NbIr [P4/mmm], (101) surface plane, 4.6 Å slab by PBEsol (remark: doubtful: the cells may differ in a second way, such as a distortion that only some of them made, so their differences needn't come from the stated change) → near-Fermi-level density of states (DOS, window half-width ≈ 0.2 eV) 0.842 states/eV per atom
ScPdIn2 [Cmcm], (001) surface, 14.5 Å film by r²SCAN → near-Fermi-level density of states (DOS, window half-width ≈ 0.2 eV) 0.439 states/eV per atom